DFT results

CsIF2 (No. 166) | PBE0 | calculated Eg: 4.7 eV
selenium (Se) (No. 221) | PBE+D3(BJ) | bulk modulus K: 80 GPa; vs experiment: Se (hexagonal, P3121): bulk modulus 9.1 GPa (298 K)
cesium germanium trichloride (CsGeCl3) (No. 160) | DFT (PBEsol) | hole conductivity effective mass (directional harmonic mean): 0.145 m_0
ruthenium cobalt silicide (RuCoSi4) (No. 123) | SevenNet-0 (machine-learned potential) | mean atomic volume: 14 A^3/atom